{"compound": "scission of surface-bound CC(O)O into surface-bound CO2 and a carbon adatom on Rh(100)", "method": "harmonic transition-state theory on RPBE//rev-vdW-DF2", "log10(k1/s⁻¹), forward step, T = 200 °C": 10.2, "log10(k1/s⁻¹), forward step, T = 300 °C": 10.9, "log10(k1/s⁻¹), forward step, T = 400 °C": 11.3, "log10 of the reverse reaction rate per site in s⁻¹ at unit coverages and 300 °C": 6.3}
{"compound": "abstraction WOF4(g) + SiH3(g) → WOF3(g) + SiH3F(g)", "method": "PW6B95-D3(BJ)//ωB97X-D3(BJ)", "remark": "the same calculation in ωB97M-V missed its lab check on transition metals' reaction enthalpies; strong spin-orbit coupling is left out", "reaction enthalpy ΔHr (298 K) [kJ mol⁻¹]": -89.8}
{"compound": "Os", "space_group": "P63/mmc", "system": "free-standing 0.65 nm thick (0001) film, 3 atomic layers, with 7.7 H atoms/nm² adsorbed in an ordered layer on the top face, 300 K, current along [11-20]", "method": "PBEsol + non-self-consistent spin-orbit coupling on rescaled r2SCAN geometries", "remark": "not checked against measurements", "ballistic-limit G/W [G₀/nm]": 9.64, "area-specific ballistic conductance G_bal/A [×10¹⁵ S/m²]": 1.16, "specific ballistic conductance (G/A) divided by its bulk value": 1.03, "ratio of electrical conductivity to that of the bulk for a common constant relaxation time": 0.737, "ballistic conductance normalized to the clean-film value in the same crystallographic direction": 0.795}
{"compound": "gaseous Si(OH)(OtBu)3", "system": "name: tris(tert-butoxy)(hydroxy)silane", "method": "G0W0@ωB97X-D3(BJ)//ωB97X-D3(BJ)", "binding energy of occupied level 1 counted down from the HOMO, degenerate levels counted once [eV]": 10.2, "binding energy of occupied level 2 counted down from the HOMO, degenerate levels counted once [eV]": 10.7, "binding energy of occupied level 3 counted down from the HOMO, degenerate levels counted once [eV]": 10.9, "binding energy of occupied level 4 counted down from the HOMO, degenerate levels counted once [eV]": 11.2, "binding energy of occupied level 5 counted down from the HOMO, degenerate levels counted once [eV]": 12.1, "binding energy of occupied level 6 counted down from the HOMO, degenerate levels counted once [eV]": 12.4}
{"compound": "β-Ga2O3", "system": "Zr–vacancy defect pair (Zr_Ga–V_Ga), on the Ga site with 4 O neighbours at a mean 1.84 Å and the Ga site with 4 O neighbours at a mean 1.84 Å, net spin 1 μB at charge -1 and 0 μB at charge -2, in a metastable form at charge -1", "method": "HSE06", "remark": "it has rearranged away from the named sites; one charge is never the lowest (negative U); the carrier changes its orbital on the way; the host also self-traps holes; from an extrapolated curve; such barriers missed their lab check, and real ones can be far lower", "height of the crossing point above the initial-state minimum in the configuration coordinate diagram, hole capture at q = -2 [eV]": 0.02}
{"compound": "SiBrCl2* → SiBrCl* + Cl* on the Mo/Si-terminated (110) surface of tetragonal MoSi2", "method": "harmonic transition-state theory on r2SCAN+rVV10//rev-vdW-DF2", "remark": "the same calculation in rev-vdW-DF2 missed its lab check on barriers", "log10(k1/s⁻¹), forward step, T = 200 °C": 11.0, "log10(k1/s⁻¹), forward step, T = 300 °C": 11.3, "log10(k1/s⁻¹), forward step, T = 400 °C": 11.5, "log10 of the reverse reaction rate per site in s⁻¹ at unit coverages and 300 °C": 8.6}
{"compound": "gas-phase insertion WH2Cp2 + SiF2 → WH(SiHF2)Cp2", "method": "r2SCAN-D4//ωB97X-D3(BJ)", "remark": "the same calculation in ωB97M-V missed its lab check on activation energies", "298 K activation enthalpy for the singlet channel measured from the separated-reactant asymptote [kJ mol⁻¹]": 62.9}
{"compound": "silicon (100) surface in the 2×1 reconstruction with one chlorine atom at each end of every dimer", "system": "etch step (*Ge)(*Si)SiCl2 + Cl(g) → (*Ge)SiCl3 + *Si• (Cl• breaking the Si-Si back bond; once the site has reacted with 1 Cl2; Ge in place of one of the site's Si neighbours), 1.18 nm² cell", "method": "HSE06-D3(BJ)//r2SCAN+rVV10", "remark": "not checked against measurements; includes the strain of a crowded layer; other bonds change too; without the halogen atom's spin-orbit coupling", "ΔE (separated reactants → product) [eV]": -1.99}
{"compound": "HN(CH3)2* dissociating to N(CH3)2* + H* on Al/Cu-terminated θ-CuAl2(101)", "method": "harmonic transition-state theory on r2SCAN+rVV10//rev-vdW-DF2", "remark": "the same calculation in rev-vdW-DF2 missed its lab check on barriers", "log10(k1/s⁻¹), forward step, T = 200 °C": 3.4, "log10(k1/s⁻¹), forward step, T = 300 °C": 5.1, "log10(k1/s⁻¹), forward step, T = 400 °C": 6.3, "log10 of the reverse reaction rate per site in s⁻¹ at unit coverages and 300 °C": 1.7, "log10 of the probability of reaction per surface impingement from the gas at 300 °C": -0.5}
{"compound": "the reaction Al(N(CH3)2)3* → Al(N(CH3)2)2* + N(CH3)2* on Al/Sc-terminated Al3Sc(111) precovered with 2.0 (MeCp) per nm²", "system": "2.03 nm² cell", "method": "harmonic transition-state theory on RPBE//rev-vdW-DF2", "remark": "the surface itself rearranges; may be too fast, as any rise to the separated fragments isn't counted; the reactant is unbound in this method, so this means little", "log10(k1/s⁻¹), forward step, T = 200 °C": 8.1, "log10(k1/s⁻¹), forward step, T = 300 °C": 9.0, "log10(k1/s⁻¹), forward step, T = 400 °C": 9.5}
{"compound": "W2C", "space_group": "P-31m", "system": "Mn migration by the vacancy mechanism, on W's site, paired with a vacancy of W", "method": "RPBE on r2SCAN geometries", "remark": "not checked against measurements; a lower path may be missing; activation energies built on it missed their lab check", "migration energy along [001] [eV]": 2.63, "upper bound on the migration barrier for three-dimensional diffusion [eV]": 2.72, "energy of the highest solute–vacancy exchange transition state above the lowest-energy solute–vacancy pair [eV]": 1.57}
{"compound": "α-cristobalite SiO2(101) at a hydroxyl coverage of 4.9 nm⁻² (one OH per silanol Si)", "system": "reaction O-As(NMe2)2* + H2O → O-As(NMe2)(OH)* + HNMe2 (co-reactant's ligand exchange; following O-H* + As(NMe2)3 → O-As(NMe2)2* + HNMe2; the grafted As is bonded to one O of the surface), 1.63 nm² cell", "method": "HSE06-D3(BJ)//r2SCAN+rVV10 with a ωB97M-V cluster correction", "remark": "r2SCAN+rVV10 missed its lab check on barriers", "ΔE‡ relative to the adsorbed reactants [eV]": 1.18, "transition-state energy relative to the separated reactants [eV]": 0.45, "E(TS) − E(adsorbed products) [eV]": 0.05}
{"compound": "hydroxylated anatase TiO2(001), with 4.7 terminal OH per nm²", "system": "reaction O-H* + TiI4 → O-TiI3* + HI (first ligand exchange), 1.28 nm² cell", "method": "HSE06-D3(BJ)//r2SCAN+rVV10", "remark": "not checked against measurements; other bonds change too", "adsorption energy of the reactant before it reacts (negative values mean binding) [eV]": -1.58}
{"compound": "Mo(110) (clean)", "system": "band of the Mo-C stretch of CH3 bonded to Mo and Si (mixed with the skeletal bend at Si bonded to three C and three Mo; one mode per cell) at the reacting site after the step SiHMe3 → SiMe3* + H*, 1.1 nm² cell", "method": "PBEsol", "remark": "the product may have lower forms", "mean internuclear distance r of the bonds taking part in the stretch [Å]": 2.546}
{"compound": "splitting of adsorbed O2 into 2 adsorbed oxygen atoms on the ruthenium (0001) surface carrying 2.9 PF3 species per square nanometer", "system": "1.02 nm² cell", "method": "optB88-vdW//rev-vdW-DF2", "remark": "the same calculation in rev-vdW-DF2 missed its lab check on clean surfaces' barriers; an adsorbed state may be short-lived; the saddle is mainly another motion than the bond's breaking", "barrier height from the adsorbed reactant to the transition state [eV]": 0.22}
{"compound": "YAl3N4", "space_group": "Cm", "system": "Au-on-Y substitution (Au_Y), an ordered alloy", "method": "r2SCAN with HSE06 band edges", "zero-phonon transition energy for electron capture by the q = 0 defect [eV]": 1.96, "lattice relaxation energy for electron capture by the 0 charge state [eV]": 0.63, "average phonon energy for electron capture in charge state 0 [meV]": 60, "classical electron capture barrier ΔEb (initial charge 0) [eV]": 0.71, "full width at half maximum of the emission band at 300 K for electron capture at charge 0 [eV]": 0.50}
{"compound": "bare (111) face of Cu2O", "system": "C atom (in C8H21N2Si; bonded to N and 3 C; one of 2 alike) of reacted SiH2(NHtBu)2 (split into C8H21N2Si (on Cu and O) and OH (with O from the slab, with no bond to the surface)), coverage 0.81 per nm²", "method": "HSE06 ΔSCF on r2SCAN+rVV10 geometries", "remark": "its lab check passed, but had no case like this; another termination may be more stable; the surface is metastable, as it has a lower form; includes a rearrangement of the slab; other products may be lower", "binding energy Eb of the carbon 1s level with respect to the vacuum level of the surface without adsorbates (calibrated to one measured line) [eV]": 291.74}
{"compound": "(10-10) surface of GaN with one NH2 group bound to each outermost gallium atom and one hydrogen atom to each outermost nitrogen atom", "system": "O atom (in O2; bonded to O) of reacted O3 (split into H2NO (with NH2 from the slab, with no bond to the surface) and O2 (on Ga)), coverage 1.01 per nm²", "method": "r2SCAN+rVV10", "remark": "other products may be lower", "O–O bond length [Å]": 1.38, "vertical position with respect to the top non-H surface atom prior to adsorption [Å]": 0.7}
{"compound": "gas-phase dissociative ionization e⁻ + CuCl(py) → Cu(py) + Cl⁺ + 2 e⁻", "system": "py: pyridine", "method": "CCSD(T)//ωB97X-D3(BJ)", "remark": "not checked against measurements", "0 K thermochemical limit for the reaction [eV]": 18.03}
{"compound": "hydroxylated monoclinic HfO2(-111), with 2.3 terminal OH and 2.3 bridging OH per nm²", "system": "surface Hf atom (bonded to 6 O, and to Br of the adsorbate; 1.9 Å below the adsorbate-free surface's top heavy atom) beside intact adsorbed Br2, coverage 0.76 per nm²", "method": "HSE06 ΔSCF on r2SCAN+rVV10 geometries", "remark": "its lab check passed, but had no case like this; less sure for a transition metal in a compound", "Hf 4f7/2 CLS relative to the substrate component [eV]": 0.19}
{"compound": "reaction TaCp(CO)4* → TaCp(CO)3* + CO* on N-terminated ε-TaN(10-11)", "method": "RPBE//rev-vdW-DF2", "remark": "this method puts whole depositions too far uphill", "reaction energy at infinite separation of the adsorbed species [eV]": -1.70}
{"compound": "FeSi-type RuSi", "space_group": "P2_13", "system": "interstitial Li (Li_i)", "method": "DD-RSH-CAM", "remark": "an unsure finite-size correction; a lower state may be missing; spin-orbit coupling matters here, and is left out; a less sure level; a level near a band edge may be too shallow; the carriers may be the host's own; this method missed its lab check", "(1+/0) CTL above the VBM [eV]": 0.28, "(1+/0) CTL below the CBM [eV]": 0.18}
{"compound": "amorphous oxide with a metal composition of In:Ga:Zn = 3:2:1", "system": "O atom (bonded to 3 In; 2.74 Å from the defect) at an O vacancy holding two H (charge 0; as two H on metals; the missing O was bonded to 2 In and 2 Ga; nearest metals Ga at 1.6 Å, Ga at 1.9 Å, In at 2.9 Å, In at 3.4 Å and In at 3.5 Å)", "method": "r2SCAN", "remark": "such values missed their lab check; a learned potential made the glass; includes a lasting rearrangement of the glass", "¹⁷O NMR quadrupolar coupling parameter C_Q [MHz]": 6.20, "EFG asymmetry parameter η": 0.15}
{"compound": "formation of the TiCl3(CO)⁺/Cl⁻ ion pair in electron collisions with free TiCl4(CO) molecules", "method": "CCSD(T)//ωB97X-D3(BJ)", "remark": "not checked against measurements; some of this molecule's thresholds have a large triples correction", "0 K thermochemical limit for the reaction [eV]": 7.84}